DFT results

GeBi2Sb2I2 (space group R-3m), -1.6% biaxial strain in the (0001) plane by rev-vdW-DF2 -> V/N 32.9 A^3/atom
LiDySe2 (space group R-3m) by PBEsol -> V/N 22.2 A^3/atom